Simulation summary

compound & functional & remark & result \\
\hline
substitutional P on the S sublattice next to an adjacent V_S in the same S sublayer of unsupported monolayer 2H-WS$_2$ & rev-vdW-DF2 & not checked against measurements & formation energy when neutral (from black P and α-S) 4.90 eV \\
adsorbed O atom (O_ad) on free-standing monolayer 1T-SnSe$_2$ & rev-vdW-DF2 & the same atoms are lower as another defect; not checked against measurements & uncharged-defect formation energy (μ from O$_2$ gas) -0.86 eV \\
tellurium vacancy in free-standing single-layer 2H-MoTe$_2$ & r2SCAN+rVV10 & not checked against measurements & neutral defect formation energy relative to bulk Te 2.59 eV; zero-charge formation energy in Mo-rich growth conditions 2.26 eV; zero-charge formation energy in Te-rich growth conditions 2.59 eV \\
In on Sn's site beside a vacancy of S in free-standing monolayer 1T-SnS2 & rev-vdW-DF2 & not checked against measurements & formation energy when neutral (from solid In, α-Sn and α-S) 1.30 eV \\
Se vacancy filled by OH in a freestanding 2H-MoSe$_2$ monolayer & rev-vdW-DF2 & not checked against measurements & formation energy when neutral (from O2 gas, H2 gas and solid Se) -0.62 eV \\
C_In in free-standing monolayer InSe & hybrid DFT (HSE06) & not checked against measurements & formation energy when neutral (from graphite and solid In) 5.27 eV \\
Na on B's site in free-standing monolayer h-BN & r2SCAN+rVV10 & a lower bound, as the guest's own compounds aren't counted; not checked against measurements & neutral defect formation energy (B-rich, Na from bcc Na) 7.02 eV; neutral defect formation energy (N-rich, Na from bcc Na) 4.33 eV \\
substitutional La on the W site in freestanding 2H-WSe$_2$ monolayer & r2SCAN+rVV10 & not checked against measurements & formation energy when neutral (from double-hcp La and bcc W) 0.92 eV \\
N on S's site in free-standing monolayer MoS2 (2H) under 4% biaxial tension & r2SCAN+rVV10 & not checked against measurements & formation energy in the neutral charge state with gas-phase N$_2$ and α-S as references 2.14 eV \\
O_Se in a penta-PdSe$_2$ single layer without substrate & r2SCAN+rVV10 & not checked against measurements & formation energy of the neutral defect relative to gas-phase O$_2$ and solid Se 0.02 eV \\
C_Se in free-standing monolayer 1T-PtSe$_2$ & rev-vdW-DF2 & depends on the cell's size; not checked against measurements & formation energy when neutral (from graphite and solid Se) 3.59 eV \\
F adatom, Se side, on free-standing monolayer Janus 2H-MoSSe & hybrid DFT (HSE06) & not checked against measurements & uncharged-defect formation energy (μ from F$_2$ gas) -0.42 eV \\
V_Ga point defect in a suspended GaS monolayer & hybrid DFT (HSE06) & not checked against measurements & neutral defect formation energy relative to bulk Ga 3.58 eV; zero-charge formation energy in Ga-rich growth conditions 3.58 eV; zero-charge formation energy in S-rich growth conditions 2.03 eV \\
S on Zr's site in free-standing monolayer 1T-ZrS2 & r2SCAN+rVV10 & not checked against measurements & formation energy when neutral (from α-S and hcp Zr) 6.95 eV; zero-charge formation energy in Zr-rich growth conditions 9.55 eV; zero-charge formation energy in S-rich growth conditions 1.76 eV \\
adatom of H on the S face on free-standing monolayer WSSe (Janus 2H) & hybrid DFT (HSE06) & the same atoms are lower as another defect; not checked against measurements & uncharged-defect formation energy (μ from H$_2$ gas) 1.88 eV \\
Re_Zr in free-standing monolayer 1T-ZrSe$_2$ & r2SCAN+rVV10 & not checked against measurements & formation energy when neutral (from hcp Re and hcp Zr) 4.78 eV \\
SH on P's site in free-standing monolayer phosphorene & rev-vdW-DF2 & not checked against measurements & formation energy when neutral (from α-S, H2 gas and black P) 0.29 eV; formation energy when neutral (with P from the monolayer itself and the rest from the elements) 0.40 eV \\
Zr_Hf in free-standing monolayer 1T-HfS$_2$ & hybrid DFT (HSE06) & a lower bound, as the guest's own compounds aren't counted; not checked against measurements & E^f[D^0] at the Hf-rich limit, with hcp Zr as the Zr reservoir 0.03 eV; E^f[D^0] at the S-rich limit, with hcp Zr as the Zr reservoir -5.29 eV \\